According to HSE06 on r2SCAN geometries, a Zn atom (bonded to 4 O; 2.81 Å from the defect) at interstitial H (charge -1; as a hydroxyl; nearest metals Zn at 2.5 Å, Ga at 2.6 Å, In at 2.7 Å, Zn at 2.8 Å and Ga at 3.0 Å) in low-density a-InGaZnO4 (ρ = 5.53 g/cm³) (remark: such values missed their lab check; a learned potential made the glass; the structure isn't a minimum in HSE06; metals trap two of the electrons, and in HSE06 such forms are almost never as stable as charge +1; includes a lasting rearrangement of the glass) has a ⁶⁷Zn NQCC (C_Q) of 27.3 MHz. At the r2SCAN with semicore states level, a Zn atom (bonded to 4 O at 1.89 to 2.05 Å) (the lower in coupling of 2 such) in a-GaZnO (Ga:Zn = 1:2) (defect-free, quenched sample 1) (remark: such values missed their lab check; a learned potential made the glass) shows a ⁶⁷Zn NQCC (C_Q) of 26.2 MHz. At the LAK on r2SCAN geometries level, a Zn atom (bonded to 4 O; 3.38 Å from the defect) at an O vacancy (charge +2; the missing O was bonded to 1 In, 1 Ga and 1 Zn; nearest metals In at 2.2 Å, Zn at 2.3 Å, Ga at 2.8 Å, Zn at 3.1 Å and Zn at 3.4 Å) in a-In–Ga–Zn–O with cation ratio In:Ga:Zn = 1:1:4 (remark: such values missed their lab check; a learned potential made the glass) shows a ⁶⁷Zn NQCC (C_Q) of -11.9 MHz. According to r²SCAN, a Zn atom (bonded to 3 O; 3.24 Å from the defect) at an O vacancy holding one H (charge -1; as H on metal; the missing O was bonded to 2 Ga and 1 Zn; nearest metals Ga at 1.6 Å, Zn at 2.0 Å, In at 3.0 Å, Zn at 3.2 Å and Zn at 3.4 Å) in amorphous In-Ga-Zn oxide (In:Ga:Zn = 1:1:2) (remark: such values missed their lab check; a learned potential made the glass; it may ionize in a larger cell; metals trap two of the electrons, and in HSE06 such forms are almost never as stable as charge +1; includes a lasting rearrangement of the glass; the sign means little, as η is near 1) has a ⁶⁷Zn NQCC (C_Q) of 47.1 MHz and an EFG asymmetry parameter η of 0.98. According to LAK on r2SCAN geometries, a Zn atom (bonded to 5 O; 3.39 Å from the defect) at interstitial H (charge -1; as H on metal; nearest metals Ga at 1.6 Å, Ga at 2.3 Å, Zn at 2.6 Å, Zn at 3.1 Å and Zn at 3.3 Å) in amorphous In-Ga-Zn oxide (In:Ga:Zn = 1:3:6) (remark: such values missed their lab check; a learned potential made the glass; usually not the lowest form at this charge; the sign means little, as η is near 1) has a ⁶⁷Zn NQCC (C_Q) of 14.0 MHz. At the HSE06 on r2SCAN geometries level, a Zn atom (bonded to 4 O; to 3 O without the defect; 3.89 Å from the defect) at interstitial H (charge -1; as a hydroxyl; nearest metals Zn at 2.4 Å, In at 2.5 Å, Zn at 2.6 Å, In at 2.6 Å and Zn at 2.8 Å) in a-InZnO (In:Zn = 1:3) (remark: such values missed their lab check; a learned potential made the glass; metals trap two of the electrons, and in HSE06 such forms are almost never as stable as charge +1; includes a lasting rearrangement of the glass) shows a ⁶⁷Zn NQCC (C_Q) of -24.2 MHz. At the r2SCAN with semicore states level, a Zn atom (bonded to 4 O at 1.97 to 2.04 Å) in amorphous In-Ga-Zn oxide (In:Ga:Zn = 5:1:6) (defect-free, quenched sample 1) (remark: such values missed their lab check; a learned potential made the glass) shows a ⁶⁷Zn NQCC (C_Q) of 11.5 MHz. At the r²SCAN level, a Zn atom (bonded to 4 O at 1.89 to 2.08 Å) in a-GaZnO (Ga:Zn = 1:5) (defect-free, quenched sample 1) (remark: such values missed their lab check; a learned potential made the glass) shows a ⁶⁷Zn NQCC (C_Q) of -32.9 MHz and an EFG asymmetry parameter η of 0.45. At the HSE06 on r2SCAN geometries level, a Zn atom (bonded to 4 O; 2.59 Å from the defect) at interstitial H (charge -1; as a hydroxyl; nearest metals Zn at 2.6 Å, In at 2.7 Å, In at 2.7 Å, In at 2.8 Å and Zn at 3.0 Å) in amorphous In-Ga-Zn oxide (In:Ga:Zn = 2:1:2) (remark: such values missed their lab check; a learned potential made the glass; metals trap two of the electrons, and in HSE06 such forms are almost never as stable as charge +1; includes a lasting rearrangement of the glass) shows a ⁶⁷Zn NQCC (C_Q) of -19.8 MHz. At the r2SCAN with semicore states level, a Zn atom (bonded to 4 O at 1.90 to 2.22 Å) in a-GaZnO (Ga:Zn = 1:1) (defect-free, quenched sample 2) (remark: such values missed their lab check; a learned potential made the glass; the sign means little, as η is near 1) shows a ⁶⁷Zn NQCC (C_Q) of -30.2 MHz. According to r²SCAN, a Zn atom (bonded to 4 O; 3.50 Å from the defect) at an O vacancy holding one H (charge +1; as H on metal; the missing O was bonded to 4 In; nearest metals In at 1.9 Å, In at 2.2 Å, In at 2.5 Å, Zn at 2.9 Å and In at 2.9 Å) in amorphous In-Zn oxide (In:Zn = 1:2) (remark: such values missed their lab check; a learned potential made the glass) has a ⁶⁷Zn NQCC (C_Q) of -14.9 MHz and an EFG asymmetry parameter η of 0.86. According to r2SCAN with semicore states, a Zn atom (bonded to 4 O at 1.92 to 2.06 Å) (the lower in coupling of 2 such) in a-In–Ga–Zn–O with cation ratio In:Ga:Zn = 1:3:2 (defect-free, quenched sample 3) (remark: such values missed their lab check; a learned potential made the glass) has a ⁶⁷Zn NQCC (C_Q) of 11.2 MHz. At the LAK on r2SCAN geometries level, a Zn atom (bonded to 4 O; 3.86 Å from the defect) at interstitial H (charge +1; as a hydroxyl; nearest metals Zn at 2.2 Å, Ga at 2.5 Å, Ga at 2.8 Å, Zn at 2.8 Å and In at 3.0 Å) in amorphous In-Ga-Zn oxide (In:Ga:Zn = 3:1:2) (remark: such values missed their lab check; a learned potential made the glass) shows a ⁶⁷Zn NQCC (C_Q) of -19.1 MHz. According to HSE06 on r2SCAN geometries, a Zn atom (bonded to 4 O; 3.78 Å from the defect) at an O vacancy (charge 0; the missing O was bonded to 1 In, 1 Ga and 2 Zn; nearest metals In at 1.5 Å, Ga at 1.8 Å, Zn at 1.8 Å, Zn at 2.8 Å and Ga at 3.7 Å) in a-In–Ga–Zn–O with cation ratio In:Ga:Zn = 2:1:1 (remark: such values missed their lab check; a learned potential made the glass) has a ⁶⁷Zn NQCC (C_Q) of 12.3 MHz.